Calculated properties

Task: estimate the HSE06 ΔSCF on r2SCAN+rVV10 geometries result for an O atom (in C2H7HfO2S; bonded to C and Hf; one of 2 alike) of the adsorbed product of the step O-Hf(OMe)3* + H2S → O-Hf(OMe)2(SH)* + MeOH (earlier: Hf(OMe)4 monomer binds at O-H and loses OMe as MeOH) on SiO2(101) (α-cristobalite, single SiOH: 4.9 nm⁻²) (coverage 0.61 per nm²) (remark: its lab check passed, but had no case like this; the product may have lower forms).
Answer: O 1s core-electron binding energy (CEBE) from the adsorbate-free substrate's vacuum level on a scale anchored to one measured line 537.18 eV and oxygen 1s core-electron binding energy shift (ΔCEBE) from the same level in the substrate -0.77 eV

Q: What does PBEsol ΔSCF on r2SCAN+rVV10 geometries give for a surface O atom (bonded to Hf, and to Hf of the adsorbate; 0.3 Å above the adsorbate-free surface's top heavy atom) beside the adsorbed product of the step O-H* + O-Hf(NMe2)3* → (O)2Hf(NMe2)2* + HNMe2 (earlier: Hf(NMe2)4 binds at O-H and loses NMe2 as HNMe2) on hydroxylated monoclinic HfO2 (-111) facet with 2.3 terminal OH and 2.3 μ-OH groups per nm² (coverage 0.76 per nm²) (remark: its lab check passed, but had no case like this; the product may have lower forms)?
A: The O 1s core-electron binding energy (CEBE) from the adsorbate-free substrate's vacuum level on a scale anchored to one measured line is 534.15 eV and the oxygen 1s core-electron binding energy shift (ΔCEBE) from the same level in the substrate is -1.20 eV.